dimerized Si0.5Ge0.5(100)-(2×1) with all dimer atoms singly capped by hydrogen, etch step (*Ge)2(*SiH)Ge• + CF3I(g) → (*Ge)2(*SiH)GeI + CF3(g) (the dangling bond taking I from CF3I), in-plane cell area of 1.22 nm² by r²SCAN+rVV10 (remark: this method missed its lab check on barriers; no saddle was found; one random arrangement of the alloy; semilocal DFT tends to lower or remove radicals' barriers; the barrier from the intact adsorbed state is unknown) → activation energy barrier with the start of the path taken as zero 0.00 eV, overall Ea (max. rise from any state to a later one, incl. desorption) 0.14 eV
pristine AlN(10-10), reaction C3H8(g) → CH(CH3)2* + H* (dissociative adsorption; CH(CH3)2 goes to the Al atom and H to the N atom) at two top atoms that face each other across a trough (bare Al and bare N), simulation cell of area 1.23 nm² by rev-vdW-DF2//r²SCAN+rVV10 (remark: r2SCAN+rVV10 missed its lab check on barriers) → activation energy from the adsorbed state 0.54 eV, transition-state energy relative to the separated reactants 0.01 eV, reverse barrier 1.01 eV, overall energy barrier (largest rise from any state to a subsequent one) 0.54 eV
pristine InP(110), reaction Zn(C2H5)2(g) → ZnC2H5* + C2H5* (dissociative adsorption; ZnC2H5 goes to the P atom and C2H5 to the In atom) at two top atoms that face each other across a trough (bare In and bare P), simulation cell of area 1.47 nm² by HSE06-D3(BJ)//r²SCAN+rVV10 (remark: r2SCAN+rVV10 missed its lab check on barriers) → activation energy from the adsorbed state 0.24 eV, transition-state energy relative to the separated reactants -1.03 eV, reverse barrier 0.21 eV, overall energy barrier (largest rise from any state to a subsequent one) 0.24 eV
a-La2Si2O7, reaction Si-O + H2 → Si-H + H-O of one molecule with one Si-O bond, at a representative 1.61 Å Si–O bond, with the attacked Si coordinated by 4 O, and the leaving O by 1 Si and 2 La at 95° and 139° to that bond by PBE0-D3(BJ) on r²SCAN+rVV10 geometries (remark: barely checked against measurements; a learned potential made the glass; other bonds change too; probably about 0.2 eV too low, to judge by coupled cluster on molecules; the search is unsure in glasses with a metal; includes the molecule's move from another atom, where it may react more easily; the attacked bond doesn't fully break) → transition-state energy above the molecule's lowest state beside the bond 2.22 eV
otherwise clean GaAs(110) surface, reaction CH3* → CH2* + H* (decomposition of an adsorbed fragment; the group's H moves to a surface Ga atom that is two bonds from its site, and its C atom bonds to a surface As atom that is bonded to its site) at two bonded surface atoms (Ga-CH3 and As-H), surface supercell of 1.35 nm² by HSE06-D3(BJ)//r²SCAN+rVV10 (remark: r2SCAN+rVV10 missed its lab check on barriers) → barrier height 3.40 eV, reverse barrier 2.09 eV
(001) surface of SnF4, ligand transfer F* + AlCl2(CH3) → Cl* + AlFCl(CH3), which hands Cl to a top Sn atom (originally bonded to 6 F), cell area 1.65 nm² by rev-vdW-DF2//r²SCAN+rVV10 (remark: r2SCAN+rVV10 missed its lab check on barriers; a higher saddle may lie on the way) → activation energy from the adsorbed state 0.37 eV, transition-state energy relative to the separated reactants -1.04 eV, transition-state energy relative to the adsorbed products 0.44 eV, overall activation barrier including product desorption (maximum energy increase from any state to a subsequent one) 0.89 eV
otherwise H-passivated Ge(001)-2×1 surface, reaction SiCl3* + H* → SiCl2* + HCl(g) (elimination from an adsorbed fragment; the group's Cl leaves with the other site's H, and its Si atom bonds to that site) at the two atoms of one dimer (Ge-SiCl3 and Ge-H), surface supercell of 2.56 nm² by ωB97M-V//r²SCAN+rVV10 with a CCSD(T) cluster correction (remark: not checked against measurements) → barrier height 3.12 eV, energy barrier of the reverse surface reaction, from adsorbed products 1.17 eV
Si(111), with one H on each top Si atom, etch step (*Si)3Si(CH3) + H2O(g) → (*Si)2Si(CH3)(OH) + *SiH (H2O breaking the Si-Si back bond), 1.15 nm² cell by HSE06-D3(BJ)//r²SCAN+rVV10 (remark: r2SCAN+rVV10 missed its lab check on barriers) → activation energy from the adsorbed state 2.17 eV, transition-state energy relative to the separated reactants 2.04 eV, reverse barrier 1.63 eV
α-quartz SiO2(0001) with 9.7 geminal silanols per nm², etch step (*O)2SiF2 + ClF3(g) → (*O)SiF3 + *OClF2 (ClF3 breaking the Si-O back bond), 1.44 nm² cell by r²SCAN+rVV10 (remark: this method missed its lab check on barriers; a lower path may exist) → activation energy from the adsorbed state 1.42 eV, transition-state energy relative to the separated reactants 0.78 eV, reverse barrier 0.51 eV, overall energy barrier (largest rise from any state to a later one) 1.42 eV
β-phase Si3N4(0001) at coverages of 6.0 NH2 nm⁻² and 6.0 NH nm⁻², reaction N-Ti(NH2)(NMe2)2* + NH3 → N-Ti(NH2)2(NMe2)* + HNMe2 (co-reactant's ligand exchange; following N-H* + Ti(NMe2)4 → N-Ti(NMe2)3* + HNMe2 and then N-Ti(NMe2)3* + NH3 → N-Ti(NH2)(NMe2)2* + HNMe2; the grafted Ti is bonded to one NH of the surface), simulation cell of area 1.50 nm² by HSE06-D3(BJ)//r²SCAN+rVV10 with a CCSD(T) cluster correction (remark: r2SCAN+rVV10 missed its lab check on barriers) → activation energy from the adsorbed state 1.07 eV, transition-state energy relative to the separated reactants 0.75 eV, reverse energy barrier from the product state before desorption 0.48 eV, overall Ea (max. rise from any state to a later state, incl. desorption) 1.07 eV
clean (010) facet of α-MoO3, ligand transfer O* + CH3COCl → O-CO(CH3)* + Cl*, which hands Cl to a top Mo atom (originally bonded to 6 O), cell area 1.29 nm² by r²SCAN+rVV10 (remark: not checked against measurements; the slab may be too thin) → activation energy from the adsorbed state 1.29 eV, transition-state energy relative to the separated reactants 0.88 eV, reverse barrier 0.66 eV, overall barrier (largest rise from any state to a later one) 1.29 eV
a-In2O3, reaction In-O + NH3 → In-NH2 + H-O of one molecule with one In-O bond, one typical reaction site, bond length 2.15 Å, first shell of the attacked In: 5 O, of the leaving O: 4 In at 99°, 102° and 107° to the bond by rev-vdW-DF2 on r²SCAN+rVV10 geometries (remark: barely checked against measurements; a learned potential made the glass; other bonds change too; probably about 0.2 eV too low, to judge by coupled cluster on molecules; the search is unsure in glasses with a metal; includes the molecule's move from another atom, where it may react more easily; next to no barrier is left with zero-point energy; the attacked bond doesn't fully break) → transition-state energy above the molecule's lowest state beside the bond 0.04 eV